Calculated properties

formula; symmetry; system; method; remark; result
SrAuSi₃; I4mm, tetragonal; at the r2SCAN equilibrium geometry; r2SCAN with spin–orbit coupling; -; "product ρλ of resistivity and mean free path (constant mean free path, along a) 14.8 ×10⁻¹⁶ Ω m²; product ρλ of resistivity and mean free path (constant mean free path, along c) 52.1 ×10⁻¹⁶ Ω m²; product ρλ of resistivity and mean free path (constant mean free path, from the conductivity's mean over directions) 19.4 ×10⁻¹⁶ Ω m²"
Td-tungsten ditelluride; -; r2SCAN-relaxed structure, a < b < c; r2SCAN; "without dispersion, so weakly bound layers or chains may lie too far apart; its Fermi surface is small, so slight doping could change this greatly"; "product ρλ of resistivity and mean free path (constant mean free path, along a) 177 ×10⁻¹⁶ Ω m²; product ρλ of resistivity and mean free path (constant mean free path, along b) 148 ×10⁻¹⁶ Ω m²; product ρλ of resistivity and mean free path (constant mean free path, along c) 820 ×10⁻¹⁶ Ω m²; product ρλ of resistivity and mean free path (constant mean free path, from the conductivity's mean over directions) 220 ×10⁻¹⁶ Ω m²"